DFT results

r²SCAN+rVV10 run on amorphous InGaZnO4 with 6.9 OH per nm², band of the Si-O stretch of OH bonded to Si (mixed with the bend of OH bonded to two Zn; one mode per cell) at the reacting site after the step O-SiH2(NEt2)* + H2O → O-SiH2(OH)* + HNEt2 (earlier: SiH2(NEt2)2 binds at O-H and loses NEt2 as HNEt2), 1.2 nm² cell (remark: not checked against measurements; one small patch, and a learned potential made the glass; the product may have lower forms) finished: IR intensity per cell from the dynamic dipole normal to the surface = 5.7 km/mol
PBEsol run on α-cristobalite SiO2(101) surface with 4.9 single silanol groups per nm², band of the torsion of OH bonded to Hf (one mode per cell) at the reacting site before the step Hf-O-H* + ZnEt2 → Hf-O-ZnEt* + C2H6 (earlier: HfCl4 binds at O-H and loses Cl as HCl, then H2O replaces the grafted group's Cl with OH, releasing HCl (three times)), 1.6 nm² cell (remark: not checked against measurements; less sure, as it couples to atoms that were held; rough, from few k-points) finished: absolute IR intensity A per cell (E ∥ surface, both directions summed) = 11 km/mol
PBEsol run on bare α-Al2O3(0001), band of the umbrella of CH3 bonded to N (3 modes per cell) at the reacting site after the step SiMe2(NMe2)2 → SiMe2(NMe2)* + NMe2*, 1.4 nm² cell (remark: not checked against measurements; other bonds also changed, which the equation doesn't show; the product may have lower forms; rough, from few k-points) finished: absolute IR intensity A per cell (E ∥ surface, both directions summed) = 11 km/mol
rev-vdW-DF2 run on otherwise hydrogen-covered silicon (110) face, band of the Si-H stretch of SiH bonded to three Si (3 modes per cell) beside the reacting site before the step SiHCl3(g) → SiHCl2* + Cl* (at two bonded surface atoms (bare Si and bare Si)), 1.3 nm² cell (remark: not checked against measurements) finished: IR intensity per cell from the dynamic dipole normal to the surface = 25 km/mol
rev-vdW-DF2 run on HfO2 (amorphous, F coverage 6.7 nm⁻²), band of the symmetric Hf-F stretch of F bonded to two Hf (one mode per cell), 1.2 nm² cell (remark: not checked against measurements; one small patch, and a learned potential made the glass) finished: IR intensity per cell from the dynamic dipole normal to the surface = 6.5 km/mol
rev-vdW-DF2 run on bare Ru(0001), band of the symmetric Ru-N stretch of NH2 bonded to two Ru (one mode per cell) at the reacting site before the step NH2* → NH* + H* (earlier: NH2 is adsorbed alone), 1.0 nm² cell (remark: not checked against measurements) finished: IR intensity per cell from the dynamic dipole normal to the surface = 0.4 km/mol
PBEsol run on (10-10) face of AlN whose topmost Al atoms each carry one NH2 and whose topmost N atoms each carry one H, band of the antisymmetric Al-N stretch of NH bonded to three Al (9 modes per cell), 0.9 nm² cell (remark: not checked against measurements) finished: IR intensity per cell from the dynamic dipole normal to the surface = 5.2 km/mol
r²SCAN+rVV10 run on pristine Ir(111) slab, band of the rock of CH3 bonded to Si (the 3rd highest in wavenumber of 3 such; one mode per cell) at the reacting site before the step Cl* + SiMe3* → SiMe3Cl (earlier: SiMe3Cl dissociates at its bond to Cl), 1.0 nm² cell (remark: not checked against measurements) finished: IR intensity per cell from the dynamic dipole normal to the surface = 0.0 km/mol
PBEsol run on β-Si3N4(0001) covered with NH2 (6.0 nm⁻²) and NH (6.0 nm⁻²), band of the antisymmetric Si-N stretch of NH bonded to two Si (2 modes per cell) at the reacting site after the step N-H* + HfI4 → N-HfI3* + HI, 1.5 nm² cell (remark: not checked against measurements; the product may have lower forms) finished: IR intensity per cell from the dynamic dipole normal to the surface = 16 km/mol
r²SCAN+rVV10 run on pristine Mo(110) slab, band of the in-plane vibration of H bonded to three Mo (mixed with the up-and-down vibration of H bonded to three Mo; the lower in wavenumber of 2 such; one mode per cell) at the reacting site before the step Et* + H* → C2H6 (earlier: C2H6 dissociates at a bond to H), 1.1 nm² cell (remark: not checked against measurements) finished: IR intensity per cell from the dynamic dipole normal to the surface = 0.6 km/mol
PBEsol run on hydroxylated bixbyite-type Y2O3(111) (3.1 bridging OH nm⁻²), band of the Mo-Cl stretch of Cl bonded to Mo (mixed with the skeletal bend at Mo bonded to Cl and three O; one mode per cell) at the reacting site after the step O-H* + MoO2Cl2 → O-MoO2Cl* + HCl, 1.9 nm² cell (remark: not checked against measurements; the product may have lower forms; rough, from few k-points) finished: absolute IR intensity A per cell (E ∥ surface, both directions summed) = 6.6 km/mol
rev-vdW-DF2 run on sphalerite-type ZnS(110) with a 2:1 mix of molecular and dissociated (SH + H) H2S, totaling one molecule per surface Zn, band of the S-H stretch of SH bonded to Hf and Zn (2 modes per cell) at the reacting site after the step S-H* + HfCl4 → S-HfCl3* + HCl, 1.2 nm² cell (remark: not checked against measurements; the product may have lower forms) finished: IR intensity per cell from the dynamic dipole normal to the surface = 0.3 km/mol